Calculated properties

[r²SCAN] rhombohedral Ba5Ru4O15 [R-3m, no. 166]: ΔEf = -2.1 eV per atom
[r²SCAN] hexagonal BaHfGe3O9 [P-6c2, no. 188]: ΔEf = -2.5 eV per atom
[r²SCAN] tetragonal Ni11Ru11Al20Te2 [P-4m2, no. 115]: ΔEf = -0.7 eV per atom
[r²SCAN] tetragonal CoPt3Cu2 [P4/mmm, no. 123]: ΔEf = -0.2 eV per atom
[r²SCAN] tetragonal Mg2TeS [I-42d, no. 122]: ΔEf = -1.3 eV per atom
[r²SCAN+rVV10] InAlN2 [Cm]: ΔEf = -0.9 eV per atom
[r²SCANh] orthorhombic Lu2Cr3O12 [Fddd, no. 70]: ΔEf = -2.3 eV per atom
[r²SCAN+rVV10] cubic SrLaMnAlO6 [F-43m, no. 216]: ΔEf = -3.2 eV per atom